| Crystal | System | Method | Remark | In 3d core-level binding energy shift relative to the In average in the defect-free film [eV] |
|---|---|---|---|---|
| InGaZnO4 in a low-density amorphous state at 5.24 g/cm³ | In atom (with a share of the trapped electrons; neighbours O at 2.06, 2.11 and 2.13 Å; nearest metal In at 2.86 Å; 5.0 Å from the defect) at interstitial H (charge -1; as a hydroxyl; nearest metals Zn at 2.4 Å, In at 2.6 Å, In at 3.0 Å, Ga at 3.2 Å and Ga at 3.2 Å) | HSE06 ΔSCF on r²SCAN geometries | not checked against measurements; a learned potential made the glass; metals trap two of the electrons, and in HSE06 such forms are almost never as stable as charge +1; includes a lasting rearrangement of the glass; without the cell's charged background, about 0.2 eV higher per unit of positive charge | -0.07 |